First-principles data

Crystal, Symmetry, Case, Method, Result
Al3P2As, I-4m2, "under biaxial strain of +3% in the (001) plane, other dimensions fixed", PET-OMAD-S+D3(BJ) (machine-learned potential), energy difference ΔE with respect to the unstrained lattice 19.97 meV/atom; avg. in-plane stress (+ = tension) 4.850 GPa
Ca2SnTe3, Immm, -2% uniaxial strain along [010], PBEsol, energy difference ΔE with respect to the unstrained lattice 4.523 meV/atom; tension-positive uniaxial stress -2.396 GPa
IrPdCuAl, F-43m, -1% [110] uniaxial strain, MACE-MPA-0 (machine-learned potential), energy difference ΔE with respect to the unstrained lattice 0.707 meV/atom; tension-positive uniaxial stress -1.621 GPa
CdSnSiO5, C2/c, -0.8% [001] uniaxial strain, MACE-MPA-0+D3(BJ) (machine-learned potential), energy difference ΔE with respect to the unstrained lattice 0.436 meV/atom; tension-positive uniaxial stress -1.421 GPa
Te4Sb3AsCl4, Cm, under biaxial strain of -2% in the (001) plane, rVV10, energy difference ΔE with respect to the unstrained lattice 3.177 meV/atom; avg. in-plane stress (+ = tension) -0.808 GPa
AlB4N5, I-4m2, +2% [110] uniaxial strain, PET-MAD-S 1.6 (machine-learned potential), energy difference ΔE with respect to the unstrained lattice 4.362 meV/atom; tension-positive uniaxial stress 10.48 GPa
Al4PAs2Sb, R3m, +3% [0001] uniaxial strain, PBEsol, energy difference ΔE with respect to the unstrained lattice 7.821 meV/atom; tension-positive uniaxial stress 3.559 GPa
Ta10MoW, C2/m, under biaxial strain of +0.75% in the (001) plane, EAM (force field), energy difference ΔE with respect to the unstrained lattice 1.966 meV/atom; avg. in-plane stress (+ = tension) 2.377 GPa
In3Ga3P4Sb2, P3m1, sheared by +4.5% between the [11-20] and [1-100] axes, PET-OMat-S (machine-learned potential), energy difference ΔE with respect to the unstrained lattice 4.781 meV/atom; shear stress σs 1.272 GPa
silicon carbide, Imm2, "under biaxial strain of +3% in the (001) plane, other dimensions fixed", PET-OMat-S+D3(BJ) (machine-learned potential), energy difference ΔE with respect to the unstrained lattice 32.97 meV/atom; avg. in-plane stress (+ = tension) 13.86 GPa
1T-hafnium disulfide, -, under biaxial strain of +0.5% in the (0001) plane, LDA, energy difference ΔE with respect to the unstrained lattice 0.604 meV/atom; avg. in-plane stress (+ = tension) 0.899 GPa
Al2InGa2As5, Cm, under biaxial strain of +1.2% in the (010) plane, PET-OMAD-S+D3(BJ) (machine-learned potential), energy difference ΔE with respect to the unstrained lattice 2.740 meV/atom; avg. in-plane stress (+ = tension) 1.570 GPa
MgCd5S6, Cm, under biaxial strain of -1.2% in the (010) plane, r2SCAN, energy difference ΔE with respect to the unstrained lattice 1.969 meV/atom; avg. in-plane stress (+ = tension) -1.052 GPa
Cs2AuAs, Cmcm, under biaxial strain of +1.5% in the (001) plane, PBEsol, energy difference ΔE with respect to the unstrained lattice 1.724 meV/atom; avg. in-plane stress (+ = tension) 0.511 GPa
LuAl2Si2, P-3m1, -1.6% biaxial strain in the (0001) plane, PET-OMat-S (machine-learned potential), energy difference ΔE with respect to the unstrained lattice 4.589 meV/atom; avg. in-plane stress (+ = tension) -2.389 GPa
In2Ga3P4Sb, R3m, under biaxial strain of +1.6% in the (0001) plane, SOGGA, energy difference ΔE with respect to the unstrained lattice 5.189 meV/atom; avg. in-plane stress (+ = tension) 2.239 GPa
dihafnium sulfide, P63/mmc, -1.2% [11-20] uniaxial strain, SevenNet-l3i5 (machine-learned potential), energy difference ΔE with respect to the unstrained lattice 1.068 meV/atom; tension-positive uniaxial stress -1.443 GPa
TiAu4, I4/m, under biaxial strain of +2.4% in the (110) plane, r2SCAN+D3(BJ)-ATM, energy difference ΔE with respect to the unstrained lattice 10.99 meV/atom; avg. in-plane stress (+ = tension) 4.242 GPa
SrAg2PbCl6, R-3, -1.5% uniaxial strain along [1-100], PBEsol, energy difference ΔE with respect to the unstrained lattice 0.341 meV/atom; tension-positive uniaxial stress -0.259 GPa
Ca4Po3Te, Pm-3m, under biaxial strain of +2.4% in the (001) plane, r2SCAN, energy difference ΔE with respect to the unstrained lattice 10.29 meV/atom; avg. in-plane stress (+ = tension) 1.877 GPa
Hg5Se4Te, R3m, "uniaxial [0001] strain of +2.4%, laterally clamped", r2SCAN, energy difference ΔE with respect to the unstrained lattice 4.127 meV/atom; tension-positive uniaxial stress 1.778 GPa
B3 beryllium sulfide, -, under biaxial strain of -2% in the (110) plane, PET-OMat-S (machine-learned potential), energy difference ΔE with respect to the unstrained lattice 7.840 meV/atom; avg. in-plane stress (+ = tension) -4.458 GPa
Ti2CSi, P63/mmc, +1% biaxial strain in the (0001) plane, PET-MAD-S 1.6 (machine-learned potential), energy difference ΔE with respect to the unstrained lattice 1.945 meV/atom; avg. in-plane stress (+ = tension) 2.411 GPa
InGaAlAs3, P3m1, +1.5% [0001] uniaxial strain, r2SCAN, energy difference ΔE with respect to the unstrained lattice 2.114 meV/atom; tension-positive uniaxial stress 1.873 GPa